We ran evGW0@r²SCAN on orthorhombic elemental fluorine (F) [Cmce, #64] and found that its theoretical band gap is 10.75 eV.
We ran r²SCAN+rVV10 on Sn2GeZnS4 [Pm] and found that its theoretical band gap is 0.86 eV.
We ran DFT (r2SCAN) on orthorhombic ZrCoGa2 [Cmcm, #63] and found that its theoretical band gap is 0.00 eV.
When orthorhombic Ta11Cr [Cmmm, #65] ((001) biaxial strain, ε = +2.4%) is calculated with DFT (PBEsol), the theoretical band gap is 0.00 eV.
When trigonal SnCd3STe3 [P3m1, #156] ((11-20) biaxial strain, ε = +0.8%) is calculated with Hartree-Fock, the theoretical band gap is 5.39 eV.
We ran TM on trigonal manganese silicon telluride (Mn3Si2Te6) [P-31c, #163] (at p = 6 GPa) (remark: not the ground state) and found that its theoretical band gap is 0.00 eV.
We ran r²SCAN+rVV10 on orthorhombic Sr3LaSe4 [Cmmm, #65] and found that its theoretical band gap is 0.00 eV.
When tetragonal Ta4NbGa3 [I4/mmm, #139] is calculated with hybrid DFT (HSE06), the theoretical band gap is 0.00 eV.
We ran PBEsol+DMFT on tetragonal NbSn4 [I-42m, #121] and found that its theoretical band gap is 0.00 eV.
We ran GW (G0W0 from PBE) on triclinic C16H8F6O6S2 [P-1, #2] and found that its theoretical band gap is 3.91 eV.
We ran r²SCAN+D3(BJ) on monoclinic C6H4BCl3N2Se [C2/m, #12] and found that its theoretical band gap is 1.77 eV.
We ran rev-vdW-DF2 on trigonal hafnium tungstate (HfW2O8) [P-3m1, #164] ((0001) biaxial strain, ε = +1%) and found that its theoretical band gap is 3.63 eV.